Computed values

Compound; System; Functional; Remark; ΔE_seg referenced to the centre of the slab (negative favours segregation) [eV per N]
m-ZrO2 (111) slab in vacuum (P21/c, 6 cation layers); bare, doped with 2 N for O and 1 O vacancy per 49 Å² cell, dopants in the outermost cation layer; one-shot HSE06 on r2SCAN+rVV10 orbitals and geometries; the same calculation in r2SCAN+rVV10 missed its lab check; -0.506
unsupported (0001) film of hexagonal (P-3m1) La2O3, 6 cation layers thick; indexed on a 3.9 × 3.9 × 6.1 Å cell, 2×2 cell, bare, doped with 2 N for O and 1 O vacancy per 53 Å² cell, dopants in the second cation layer; r2SCAN on r2SCAN+rVV10 geometries; the same calculation in r2SCAN+rVV10 missed its lab check; 0.109
a free-standing (101) film of 6 cation layers cut from tetragonal (P42/nmc) Hf0.5Zr0.5O2; indexed on a 3.6 × 3.6 × 5.2 Å cell, Hf and Zr in alternate planes, with 2 H2O taken up on each face, doped with 2 N for O and 1 O vacancy per 45 Å² cell, dopants in the outermost cation layer at the face with the higher vacuum level before doping; r2SCAN on r2SCAN+rVV10 geometries; the same calculation in r2SCAN+rVV10 missed its lab check; -1.451